| formula | space group | functional | remark | result |
|---|---|---|---|---|
| Ag2BiGaTe4 | I-4, tetragonal | DFT (LDA) | without LO-TO splitting | ω_max(Γ) 201 cm-1 |
| SmYO2Br2 | Imma, orthorhombic | DFT-PBEsol | - | total magnetic moment per atom 0.83 Bohr magnetons per atom |